A vacancy on the silicon sublattice adjacent to phosphorus on the silicon site in zincblende SiGe (an ordered alloy, charge 0, spin 1/2, about C1 symmetry, nucleus: Ge with 1 P at 2.44 Å and 2 Si at 2.48 to 2.49 Å, 3.48 Å from the atom with the most spin) was studied in r²SCAN on HSE06 geometries (remark: the ground state is unsure; rough, as it's sensitive to the k-mesh; the isotropic part lacks core polarization), where its a_iso(⁷³Ge) equals -52.8 MHz and its anisotropic ⁷³Ge hyperfine coupling constant b (A∥ = a + 2b) equals -0.85 MHz.